First-principles data

Compound, Symmetry, System, Method, Calculated blueshift of the optical absorption onset from the electronic band gap [eV], Real part of the complex refractive index at 589 nm, Birefringence at 589 nm, experiment
witherite (barium carbonate), "Pnma, #62", "gap: HSE06, wavelength: 589, thickness: 500", "an independent-particle absorption spectrum (r²SCAN, shifted to HSE06's gap)", 0.95, 1.66, 0.153, "refractive index = 1.62 (aragonite type, average over the principal directions), size of the birefringence = 0.148 (witherite, at 589 nm, gamma minus alpha)"
Y₃VO₆, "Cmc2₁, #36", "gap: HSE06, wavelength: 589, thickness: 500", "an independent-particle absorption spectrum (r²SCAN+U, shifted to HSE06's gap)", 0.04, 2.01, 0.060, -
La₂FeGaO₆, "P2₁/c, #14", "gap: HSE06, wavelength: 589, thickness: 500", "an independent-particle absorption spectrum (r²SCAN+U, shifted to HSE06's gap)", 0.47, 2.20, 0.032, -
lead pyrophosphate, "P1̄, #2", "gap: HSE06, wavelength: 589, thickness: 500", "an independent-particle absorption spectrum (r²SCAN, shifted to HSE06's gap)", 0.33, 1.90, 0.023, -
jacobsite (manganese ferrite), -, "gap: HSE06, wavelength: 589, thickness: 500", "an independent-particle absorption spectrum (r²SCAN+U, shifted to HSE06's gap)", 0.57, 2.58, 0.000, "refractive index = 2.3 (jacobsite, at 589 nm)"
Cu₂NiSiO₅, "C2/m, #12", "gap: HSE06, wavelength: 589, thickness: 500", "an independent-particle absorption spectrum (r²SCAN+U, shifted to HSE06's gap)", 0.06, 1.96, 0.065, -
cubic antiperovskite Ca₃SbN, -, "gap: HSE06, wavelength: 589, thickness: 500", "an independent-particle absorption spectrum (r²SCAN, shifted to HSE06's gap)", 0.02, 3.13, 0.000, -
Ag₂HgSiTe₄, "I4̄2m, #121", "gap: HSE06, wavelength: 589, thickness: 500", "an independent-particle absorption spectrum (r²SCAN, shifted to HSE06's gap)", 0.06, 3.45, 0.447, -